{"formula": "reaction Ir(CH2CHCHCH2)Cp(g) + 5/8 CH3OH(g) → Ir(s) + 9/4 CH2CHCHCH2(g) + 5/8 CO(g)", "xc": "optB88-vdW//rev-vdW-DF2", "remark": "this method missed its lab check, putting depositions too far uphill", "electronic energy of reaction [eV]": 0.10, "Gibbs reaction energy at 200 °C, all gases at 1 bar each [eV]": -1.18, "Gibbs reaction energy at 300 °C, all gases at 1 bar each [eV]": -1.43, "Gibbs reaction energy at 400 °C, all gases at 1 bar each [eV]": -1.67}
{"formula": "reaction MoO2F2(g) + 2 NH3(g) → Mo(s) + N2(g) + 2 H2O(g) + 2 HF(g)", "xc": "optB88-vdW//rev-vdW-DF2", "remark": "this method missed its lab check, putting depositions too far uphill", "electronic energy of reaction [eV]": 2.33, "Gibbs reaction energy at 200 °C, all gases at 1 bar each [eV]": 0.96, "Gibbs reaction energy at 300 °C, all gases at 1 bar each [eV]": 0.70, "Gibbs reaction energy at 400 °C, all gases at 1 bar each [eV]": 0.44}
{"formula": "reaction Co(iPr-dad)2(g) + 3/2 SiH3Cl(g) → CoSi(s) + 2 CH3CH(CH3)NCCHNC(CH3)CH3(g) + 1/2 SiHCl3(g) + 4 H2(g)", "case": "iPr-dad: 1,4-diisopropyl-1,4-diazabutadiene", "xc": "r2SCAN+rVV10//rev-vdW-DF2", "remark": "this method missed its lab check, putting depositions too far uphill", "electronic energy of reaction [eV]": 3.04, "Gibbs reaction energy at 200 °C, all gases at 1 bar each [eV]": -0.38, "Gibbs reaction energy at 300 °C, all gases at 1 bar each [eV]": -0.97, "Gibbs reaction energy at 400 °C, all gases at 1 bar each [eV]": -1.57}
{"formula": "the reaction Rh(CH2CHCH2)3(g) + 21/2 H2(g) → Rh(s) + 9 CH4(g)", "xc": "rev-vdW-DF2", "remark": "this method missed its lab check, putting depositions too far uphill", "electronic energy of reaction [eV]": -10.44, "Gibbs reaction energy at 200 °C, all gases at 1 bar each [eV]": -7.94, "Gibbs reaction energy at 300 °C, all gases at 1 bar each [eV]": -7.73, "Gibbs reaction energy at 400 °C, all gases at 1 bar each [eV]": -7.49}
{"formula": "reaction 5/2 [AlCl3]2(g) + TiF4(g) + 7/2 H2(g) → TiAl(s) + 4 AlCl2F(g) + 7 HCl(g)", "xc": "optB88-vdW//rev-vdW-DF2", "remark": "this method missed its lab check, putting depositions too far uphill", "electronic energy of reaction [eV]": 10.61, "Gibbs reaction energy at 200 °C, all gases at 1 bar each [eV]": 7.37, "Gibbs reaction energy at 300 °C, all gases at 1 bar each [eV]": 6.73, "Gibbs reaction energy at 400 °C, all gases at 1 bar each [eV]": 6.09}
{"formula": "reaction Ti(CH3)Cl3(g) + 21/4 SiH3Cl(g) → TiSi2(s) + SiCl3CH3(g) + 3/4 SiHCl3(g) + 3/2 SiCl2(g) + 15/2 H2(g)", "xc": "r2SCAN+rVV10//rev-vdW-DF2", "remark": "this method missed its lab check, putting depositions too far uphill", "electronic energy of reaction [eV]": 1.00, "Gibbs reaction energy at 200 °C, all gases at 1 bar each [eV]": -1.33, "Gibbs reaction energy at 300 °C, all gases at 1 bar each [eV]": -1.76, "Gibbs reaction energy at 400 °C, all gases at 1 bar each [eV]": -2.20}
{"formula": "reaction Ni(acac)2(g) + 2/3 Si3H8(g) → NiSi2(s) + 2 CH3C(O)CHCCH2(g) + 5/3 H2(g) + 2 H2O(g)", "case": "acac: acetylacetonate", "xc": "RPBE//rev-vdW-DF2", "remark": "this method missed its lab check, putting depositions too far uphill", "electronic energy of reaction [eV]": 1.57, "Gibbs reaction energy at 200 °C, all gases at 1 bar each [eV]": -1.49, "Gibbs reaction energy at 300 °C, all gases at 1 bar each [eV]": -2.08, "Gibbs reaction energy at 400 °C, all gases at 1 bar each [eV]": -2.68}
{"formula": "reaction RuCl2(CO)3(g) + 3/2 O2(g) → Ru(s) + 3 CO2(g) + Cl2(g)", "xc": "optB88-vdW//rev-vdW-DF2", "remark": "this method missed its lab check, putting depositions too far uphill", "electronic energy of reaction [eV]": -5.48, "Gibbs reaction energy at 200 °C, all gases at 1 bar each [eV]": -6.04, "Gibbs reaction energy at 300 °C, all gases at 1 bar each [eV]": -6.17, "Gibbs reaction energy at 400 °C, all gases at 1 bar each [eV]": -6.29}
{"formula": "reaction WO2Cl2(g) + 5 SiH3CH3(g) → WSi2(s) + SiCl2(g) + 2 SiO(g) + 15/2 H2(g) + 5 CH3(g)", "xc": "r2SCAN+rVV10//rev-vdW-DF2", "remark": "this method missed its lab check, putting depositions too far uphill", "electronic energy of reaction [eV]": 13.23, "Gibbs reaction energy at 200 °C, all gases at 1 bar each [eV]": 6.55, "Gibbs reaction energy at 300 °C, all gases at 1 bar each [eV]": 5.35, "Gibbs reaction energy at 400 °C, all gases at 1 bar each [eV]": 4.14}
{"formula": "reaction 3 Ir(acac)3(g) + 5 SiH3N(CH3)2(g) → Ir3Si5(s) + 9 CH3CHCH2(g) + 9 CH2CO(g) + 1/4 C2H4(g) + 9/2 CO2(g) + 5 HCN(g) + 15 H2(g)", "case": "acac: acetylacetonate", "xc": "rev-vdW-DF2", "remark": "this method missed its lab check, putting depositions too far uphill", "electronic energy of reaction [eV]": 20.05, "Gibbs reaction energy at 200 °C, all gases at 1 bar each [eV]": -8.77, "Gibbs reaction energy at 300 °C, all gases at 1 bar each [eV]": -13.94, "Gibbs reaction energy at 400 °C, all gases at 1 bar each [eV]": -19.10}
{"formula": "reaction 3 IrF6(g) + 11/2 SiH2Cl2(g) → Ir3Si(s) + 9/2 SiF4(g) + 11 HCl(g)", "xc": "optB88-vdW//rev-vdW-DF2", "remark": "this method missed its lab check, putting depositions too far uphill", "electronic energy of reaction [eV]": -33.29, "Gibbs reaction energy at 200 °C, all gases at 1 bar each [eV]": -37.37, "Gibbs reaction energy at 300 °C, all gases at 1 bar each [eV]": -38.18, "Gibbs reaction energy at 400 °C, all gases at 1 bar each [eV]": -39.00}
{"formula": "reaction Ti(N(CH3)2)3Cp(g) + 8 Al(CH3)2Cl(g) + 9/2 H2(g) → Al3Ti(s) + AlCp(g) + 4 Al(CH3)Cl2(g) + 3 CH3NCH2(g) + 12 CH4(g)", "xc": "rev-vdW-DF2", "remark": "this method missed its lab check, putting depositions too far uphill", "electronic energy of reaction [eV]": -2.22, "Gibbs reaction energy at 200 °C, all gases at 1 bar each [eV]": -4.82, "Gibbs reaction energy at 300 °C, all gases at 1 bar each [eV]": -5.44, "Gibbs reaction energy at 400 °C, all gases at 1 bar each [eV]": -6.03}